First-principles data

[GAM] BaTaSe3 (No. 194), (10-10) slab, 18.4 Å film: electronic density of states near the Fermi level (within about 0.2 eV) = 0.417 states/eV per atom
[LDA] CaMgSb (No. 139), (100) slab, 8.8 Å film: electronic density of states near the Fermi level (within about 0.2 eV) = 0.399 states/eV per atom